Fe at the Cu(111)/TaN(0001) coincidence interface with Ta-terminated WC-type TaN, most stable site, one solute atom per 0.66 nm², matched at 4:3 surface cells, rotated by 30°, TaN strained by -0.6% and -0.6% / r2SCAN (remark: an idealized interface, with no sites tried inside the TaN) / shortest Fe-Cu distance from the solute 2.38 Å / shortest Fe-Ta distance from the solute 2.50 Å / Bader charge of the Fe solute 0.16 e / Hirshfeld magnetic moment of the Fe solute 2.74 μB / Voronoi volume of the Fe solute 12.7 Å³